DFT results

ordered InP₀.₇₅As₀.₁₂₅Sb₀.₁₂₅ [Amm2, orthorhombic], neutral vacancy on the indium sublattice (next to 4 P), 32 atoms per supercell, pure elements as reference / PBEsol+D3 (remark: doubtful: it includes the strain energy of another functional's geometry) / formation energy 4.2 eV
Ba₃Zn₄Ge₂ [C2/m, monoclinic], (110) slab, thickness t = 16.5 Å / DFT-PBEsol / work function 3.2 eV